{"compound": "calcite-type BFeO3", "method": "vdW-DF2", "formation energy from the elements [eV/atom]": -2.06}
{"compound": "monoclinic TaCl5 (tantalum chloride)", "space_group": "C2/m", "measured": "formation enthalpy -859 kJ/mol (monoclinic, 298 K)", "method": "DFT-HSE06", "formation energy from the elements [eV/atom]": -1.47}